Calculated properties

According to PBE0-D3(BJ)//ωB97X-D3(BJ), the reaction of SiH3N(CH3)2 with CH3CH(CH3)OH to form SiH3OCH(CH3)2 and HN(CH3)2 in the gas phase (remark: the same calculation in ωB97M-V missed its lab check on activation energies) has an enthalpy of activation at 298 K (singlet pathway, from separated reactants) of 43.6 kJ/mol.

According to ωB97M-V//ωB97X-D3(BJ), the gas-phase abstraction Pt(acac)2 + CH3 → Pt(CH3C(O)CHC(CH2)O)(acac) + CH4 (acac: acetylacetonate) (remark: this method missed its lab check on activation energies) has a ΔH‡ (298 K, doublet path, vs. separated reactants) of 39.9 kJ/mol.

At the PW6B95-D3(BJ)//ωB97X-D3(BJ) level, the gas-phase oxidative-addition reaction [Ir(acac)(CO)2] + PH3 → [IrH(acac)(PH2)(CO)2] (acac: acetylacetonate) (remark: the same calculation in ωB97M-V missed its lab check on activation energies) shows an enthalpy of activation at 298 K (singlet pathway, from separated reactants) of 89.5 kJ/mol.

According to PBE0-D3(BJ)//ωB97X-D3(BJ), the gas-phase ligand exchange B(CH3)3 + Si(CH3)3(N(CH3)2) → B(CH3)2(N(CH3)2) + Si(CH3)4 (remark: not checked against measurements) has an enthalpy of activation at 298 K (singlet pathway, from separated reactants) of 135.5 kJ/mol.